Computed values

Q: What does LDA on r2SCAN+rVV10 geometries give for I41/amd TiO₂ (anatase) as a freestanding (101) slab 6 cation layers thick (2 Gd_Ti and 1 V_O in a bare 2×1 cell of 39 Å², dopants in the first subsurface cation layer) (remark: not checked against measurements)?
A: The solution energy (taking up bixbyite Gd2O3 and giving off rutile TiO2) is 0.874 eV per Gd and the vacuum-level offset of the doped film minus that of the undoped film (dopant-side face relative to the opposite face) is -0.46 eV.

Task: estimate the r2SCAN+rVV10 result for tetragonal (P42/nmc) Hf0.5Zr0.5O2 with Sc on 12.5% of the cation sites and W on 6.25% of the cation sites (stress-free, one quasi-random Hf13Zr13Sc4W2O64 cell) (remark: the tetragonal cell is distorted, and is tetragonal only on average).
Answer: mean BEC of Sc 4.00 e, mean BEC of Hf 5.31 e, mean BEC of Zr 5.39 e, mean BEC of W 6.73 e and mean BEC of O -2.63 e

Task: estimate the r2SCAN+rVV10 result for the band of the bend of OH bonded to two Hf (the higher in wavenumber of 2 such; 3 modes per cell) at the reacting site before the step O-H* + TiCl4 → O-TiCl3* + HCl on (-111) facet of monoclinic HfO₂ hydroxylated to 2.3 terminal and 2.3 bridging OH sites per nm² (cell area 1.3 nm²) (remark: such values missed their lab check in r2SCAN+rVV10).
Answer: intensity-weighted ⟨ν̃_harm⟩ 1082 1/cm and harmonic vibrational frequency upon H-to-D isotopic substitution 784 1/cm

Q: What does r2SCAN+rVV10 give for the reaction Ga-O + HBr → Ga-Br + H-O of one molecule with one Ga-O bond in amorphous InGaZnO4 (at one 1.91 Å bond picked for a low product, with the attacked Ga bonded to 5 O, and the leaving O to 3 Ga at angles of 125° and 131° to the bond, before the molecule comes) (remark: a learned potential made the glass)?
A: The Bader charge on Ga at the site of attack is 1.95 e and the Bader charge on the leaving O atom is -1.31 e.

Q: What does r2SCAN meta-GGA give for an O atom (bonded to 2 In and 2 Zn; 3.83 Å from the defect) at interstitial H (charge -1; as a hydroxyl; nearest metals Zn at 2.7 Å, In at 2.7 Å, Zn at 2.8 Å, Zn at 3.1 Å and Zn at 3.1 Å) in amorphous In-Zn-O with In:Zn = 1:2 (remark: such values missed their lab check; a learned potential made the glass; it may ionize in a larger cell; metals trap two of the electrons, and in HSE06 such forms are almost never as stable as charge +1; includes a lasting rearrangement of the glass)?
A: The C_Q(¹⁷O) is 2.88 MHz and the η (EFG) is 0.31.

Task: estimate the r2SCAN meta-GGA result for an O atom (bonded to 1 Ga and 2 Zn; 2.80 Å from the defect) at an O vacancy holding two H (charge +2; as one H on metal and a hydroxyl; the missing O was bonded to 2 Ga and 1 Zn; nearest metals Ga at 1.8 Å, Zn at 2.2 Å, Ga at 2.9 Å, Zn at 3.1 Å and Ga at 3.2 Å) in amorphous Ga-Zn-O with Ga:Zn = 1:1 (remark: such values missed their lab check; a learned potential made the glass).
Answer: C_Q(¹⁷O) 4.72 MHz and η (EFG) 0.69

Q: What does PBEsol on HSE06 geometries give for a substitutional Ga impurity at the Ge site next to an O-site vacancy (GaGe–VO) in rutile GeO₂ (P4₂/mnm) (charge 0, spin 1/2, about Cs symmetry, nucleus: Ga with 5 O at 1.86 to 1.95 Å, part of the defect, 2.95 Å from the atom with the most spin) (remark: this charge is never the stable one; the isotropic part lacks core polarization)?
A: The ⁶⁹Ga isotropic hyperfine coupling is 195 MHz and the axial hyperfine coupling constant b of ⁶⁹Ga (with A∥ = a + 2b) is 9.04 MHz.

Q: What does r2SCAN+rVV10 give for the band of the O-H stretch of weakly hydrogen-bonded OH bonded to Si (one mode per cell) at the reacting site after the step O-H* + Hf(MeCp)2Me(OMe) → O-Hf(MeCp)2Me* + MeOH on α-cristobalite SiO₂(101) surface with 4.9 single silanol groups per nm² (cell area 1.6 nm²) (remark: such values missed their lab check in r2SCAN+rVV10; the product may have lower forms; rough for a hydrogen-bonded group)?
A: The band position with Morse anharmonic correction is 3544 1/cm.

Q: What does r2SCAN+rVV10 give for the reaction TiCl4 → TiCl3* + Cl* (dissociative adsorption) on clean monoclinic ZrO₂(-111) (1.33 nm² supercell)?
A: The TS bond length of the new Ti-O bond is 1.78 angstrom, the TS bond length of the new Cl-Zr bond is 2.51 angstrom and the saddle-point distance R(Ti···Cl) of the bond broken in the reaction is 3.58 angstrom.

Q: What does rev-vdW-DF2 give for the band of the O-H stretch of OH bonded to Si (5 modes per cell) at the reacting site before the step O-H* + SiMe3(NMe2) → O-SiMe3* + HNMe2 on OH-functionalized Si(111) surface with one group bonded to each top-layer Si (cell area 1.2 nm²) (remark: an idealized termination)?
A: The average length of the stretching bonds is 0.976 angstrom.

Task: estimate the HSE06 hybrid DFT result for wurtzite-type ZnS with magnesium substituted on 41.7% of the cation sites (0 GPa, Zn₂₈Mg₂₀S₄₈ quasirandom supercell, single configuration, one polar domain) (remark: not checked against measurements).
Answer: piezoelectric coefficient d33 5.0 pm/V, piezoelectric coefficient d31 -2.6 pm/V, piezoelectric coefficient d15 -6.1 pm/V and d33,f (clamped film, along c) 3.09 pm/V

Q: What does r2SCAN with semicore states give for an O atom (bonded to 2 In, 1 Ga and 1 Zn at 1.87 to 2.21 Å) in amorphous In-Ga-Zn-O (In:Ga:Zn = 2:1:3) (pristine, quenched model 3) (remark: such values missed their lab check; a learned potential made the glass; the sign means little, as η is near 1)?
A: The C_Q(¹⁷O) is 1.71 MHz.

Task: estimate the binary-encounter-Bethe (BEB) theory on G0W0 levels//ωB97X-D3(BJ) result for gaseous GeCl3(StBu) (name: (tert-butanethiolato)trichlorogermane) (remark: not checked against measurements).
Answer: electron impact energy at maximum σ_ion 68 eV

Q: What does LAK on r2SCAN geometries give for an H atom (neighbours In at 1.92 Å (which has 5 O), In at 2.07 Å (6 O); nearest O at 2.55 and 2.62 Å) at an O vacancy holding two H (charge +2; as one H on metal and a hydroxyl; the missing O was bonded to 3 In and 1 Ga; nearest metals In at 2.1 Å, Ga at 2.2 Å, In at 2.2 Å, In at 2.5 Å and In at 3.4 Å) in amorphous In-Ga-O with In:Ga = 3:1 (remark: such values missed their lab check, which had only other elements; a learned potential made the glass)?
A: The C_Q(²H) is 0.032 MHz and the η (EFG) is 0.69.

Task: estimate the rev-vdW-DF2 result for an ordered monolayer of the phosphonic acid C4H11O3P (R-PO(OH)2 → RPO3H* + H*, R = butyl, H* on a surface anion) on pristine GaN(10-10) (2.43 × 10¹⁴ molecules/cm², 2 per cell) (remark: protons moved, so the layer isn't quite the equation's product).
Answer: total number of gauche linkages in the tails 0 per cell, average number of bonds anchoring the adsorbate to the surface 2 per molecule and average distance from the adsorbate's O to the surface Ga atoms it is bonded to 1.86 angstrom

Task: estimate the rev-vdW-DF2 result for the reaction Co(Me-amd)2* → Co(CH3NC(CH3)NCH2)(Me-amd)* + H* on Co/Si-terminated CoSi(100) precovered with 20.5 Co per nm² (1.56 nm² cell, Me-amd: N,N'-dimethylacetamidinate) (remark: this method missed its lab check on clean surfaces' barriers).
Answer: transition-state energy relative to the adsorbed reactant 0.78 eV and Ea,app (from the gas-phase reactant) -4.63 eV